{"formula": "Cu2CdGeTe4", "sg": "No. 121", "case": "uniaxial [001] strain of +2%", "xc": "r2SCAN", "mean transverse strain ε_trans [%]": -0.716}
{"formula": "SrCaCu2As2", "sg": "No. 164", "case": "uniaxial [0001] strain of +0.75%", "xc": "r2SCAN", "mean transverse strain ε_trans [%]": -0.116}